According to r²SCAN, tetragonal Rh4AuGa3 (P4/mmm, No. 123) has an interband ε2 at 3 eV of 14 and an interband ε2 at 5 eV of 5.6. According to r²SCAN, Ca5AgZn4 (P4/mmm) has an interband ε2 at 3 eV of 5.8 and an interband ε2 at 5 eV of 3.5.